Computed values

Calculations on InGaAlP3 in Cm with r2SCAN yield an orientationally averaged effective hole mass (harmonic average) of 0.291 m0.